Simulation summary

According to HSE06, Li2ZnO2 (P21/c, monoclinic) has a calculated bandgap of 3.9 eV.
According to PBEsol, ordered Sn0.125Si0.875C (Cm, monoclinic) (sheared by +3% between the [001] and [010] axes) has a hole effective mass mh* harmonically averaged over directions of 0.695 m_0, a strain-induced change in total energy of 5.114 meV/atom and a shear stress of 4.975 GPa.